Simulation summary

| compound | symmetry | system | theory | remark | result |
|---|---|---|---|---|---|
| reaction [SnF2(OH)2(H2O)2] + HF ⇌ [SnF3(OH)(H2O)2] + H2O in aqueous solution | - | - | LC-ωPBE-D3(BJ)/SMD//B3LYP-D4 with no outer waters | not checked against measurements, and ωB97M-V/SMD's mean absolute error on binding constants is 8.1 log units | log Keq at 25 °C 6.5 |
| Hf(C5H5)3 crystal | - | molecular solid crystallizing in P63/m, primitive cell containing 2 formula units | rev-vdW-DF2 | this method missed its lab check on differences between like compounds; this functional's sublimation energies depend on the pseudopotentials | electronic sublimation energy (no vibrational corrections) 126.7 kJ mol⁻¹; sublimation enthalpy at 298 K, estimated as the static lattice energy magnitude minus 2RT 121.7 kJ mol⁻¹; static sublimation energy without molecular relaxation 127.7 kJ mol⁻¹; intramolecular energy change on going from the crystal conformation to the relaxed gas-phase conformation -1.0 kJ mol⁻¹ |
| reaction CH2C(O)CHCHC(CC)CC* + O* → CH2C(O)CHCC(CC)CC* + OH* on the Ru(10-11) surface | - | - | harmonic transition-state theory on r2SCAN+rVV10//rev-vdW-DF2 | the same calculation in rev-vdW-DF2 missed its lab check on barriers | log10 k_fwd (s⁻¹ per site, unit coverages) at 200 °C -8.4; log10 k_fwd (s⁻¹ per site, unit coverages) at 300 °C -4.5; log10 k_fwd (s⁻¹ per site, unit coverages) at 400 °C -1.8; log10 of the reverse rate constant in s⁻¹ at 300 °C, per site at unit coverages 0.2 |
| one Co atom on free-standing pristine monolayer h-BN, at 2% biaxial tension | - | - | RPBE on r2SCAN+rVV10 geometries | not checked against measurements; assumes that the spin changes freely | trans-sheet penetration energy barrier measured from the as-landed position 4.82 eV |
| low quartz (O2Si) | - | Al substitutional on Si paired with a F interstitial, charge -1, spin 1/2, about C1 symmetry, nucleus: Si with 4 O at 1.59 to 1.62 Å, 3.14 Å from the atom with the most spin | DD-PBE0 on HSE06 geometries | the isotropic part lacks core polarization | ²⁹Si a_iso 0.46 MHz; ²⁹Si dipolar hyperfine coupling T (A∥ = a_iso + 2T) -0.48 MHz |
| Cu_6/(2×1)-O/Mo(110) (θ_O = 0.5 ML, O at 3-fold hollow sites) | - | non-reacted adsorption configuration | r2SCAN+rVV10 | this method missed its lab check; a larger cell may hold a lower, longer shape | energy of the heaped or upright form less the flat-lying form 0.26 eV |
| Cu | No. 225 | decohesion at a (111) layer of interstitial hydrogen atoms, H areal density 36.17 nm⁻², i.e. 2 per 2D primitive cell, uncharged cell, interlayer spacing 2.06 Å at the cut | r2SCAN+rVV10 on r2SCAN geometries | not checked against measurements; the guests by themselves already part the crystal | change in the work of rigid separation from the pure host value, per hydrogen atom -0.57 eV; maximum traction under rigid separation (estimated at the r2SCAN peak-traction opening) 2.13 GPa; estimated change in peak cohesive stress (σ_max − σ_max,pure)/σ_max,pure at the r2SCAN peak-traction opening -91.1 % |
| gas-phase oxidative addition Rh(acac)(CO) + N2H4 → Rh(acac)(NH2)2(CO) | - | acac: acetylacetonate | ωB97X-D3(BJ) | - | reaction entropy change ΔS at 298 K and a pressure of 1 bar -160.9 J/(mol K); vibrational zero-point term in ΔrH -1.8 kJ mol⁻¹ |
| α-PbO2-structured TiO2 with 1 In_Ti and 1 P_Ti substitutions in 8 formula units | - | most stable of the configurations tested, unstressed | LDA | the same calculation in r2SCAN+rVV10 missed its lab check; these methods wrongly put other TiO2 phases below rutile; the α-PbO2-type cell's phonons weren't tested | total-energy difference (this phase minus rutile) -43.9 meV per formula unit |
| interstitial hydrogen in an m-HfO2(001) stack contacted on both sides by Ti3AlC(001) electrodes | - | in monoclinic HfO2, 8.5 Å from the outermost electrode plane at interface 1, 7.5×10¹³ cm⁻² | HSE | one site in one model; run without spin | charge state of the defect when the electrode sets the Fermi level -1 e; ΔN_Bader of the electrode due to the defect (positive for electrons gained) -0.16; nearest-neighbour distance of the H atom (H–Hf) 1.95 Å; Bader charge on H -0.53 e |
| gaseous C2Cl4 | - | name: tetrachloroethylene | r2SCAN-D4//ωB97X-D3(BJ) | not checked against measurements | E(neutral) − E(anion) at the anion's equilibrium geometry 2.94 eV |
| gaseous Rh(thd)(CO)2⁺ | - | cation of: dicarbonyl(2,2,6,6-tetramethyl-3,5-heptanedionato)rhodium | ωB97M-V//ωB97X-D3(BJ) | - | GS spin multiplicity 2 |
| amorphous In-Ga mixed oxide with a molar In-to-Ga ratio of 3:1 | - | Ga atom (bonded to 4 O; 3.16 Å from the defect) at an O vacancy holding one H (charge +1; as H on metal; the missing O was bonded to 3 In and 1 Ga; nearest metals In at 2.1 Å, In at 2.4 Å, In at 2.5 Å, Ga at 3.2 Å and Ga at 3.4 Å) | LAK on r2SCAN geometries | such values missed their lab check; a learned potential made the glass; includes a lasting rearrangement of the glass; the sign means little, as η is near 1 | ⁷¹Ga quadrupolar coupling constant C_Q -14.7 MHz |
| amorphous In-Ga-Zn-O (In:Ga:Zn = 1:1:2) | - | Ga atom (bonded to 4 O; 3.76 Å from the defect) at an O vacancy holding one H (charge +1; as H on metal; the missing O was bonded to 1 In, 1 Ga and 2 Zn; nearest metals Zn at 1.9 Å, Zn at 1.9 Å, In at 2.3 Å, Ga at 2.9 Å and Ga at 3.6 Å) | LAK on r2SCAN geometries | such values missed their lab check; a learned potential made the glass | ⁷¹Ga quadrupolar coupling constant C_Q -11.8 MHz |
| C | Fd-3m | interstitial Sb, in the lowest form on its migration path | GGA-PBEsol | a rival form or path lies close; the same calculation in r2SCAN missed its lab check | defect relaxation volume for q = 0 27.9 Å^3 |
| step Al(CH3CH(CH2)CH3)L* → AlL* + CH3CH(CH2)CH3* (L = N,N'-dimethylacetamidinate) on Al/Co-terminated CoAl(110) | - | Me-amd: N,N'-dimethylacetamidinate | rev-vdW-DF2 | - | r(Al···C) of the scissile bond in the transition structure 3.31 Å; abs(ν_imag) at the TS, rigid slab 49 1/cm; net Bader charge of the adsorbate at the transition state 0.49 e; E_ZPE(TS) − E_ZPE(IS) -0.08 eV |